{"compound": "4H-SiC", "system": "silicon antisite on the carbon site paired with fluorine at an interstitial site, in its lowest form at each charge", "method": "DD-r2SCAN", "remark": "not checked against measurements", "transition level (3+/+) above E_v [eV]": 0.79, "d(E_T − E_V)/dp, +3/+1 level [meV/GPa]": 16, "pressure coefficient of the depth of the (+3/+1) charge transition level below the conduction band edge [meV/GPa]": -13}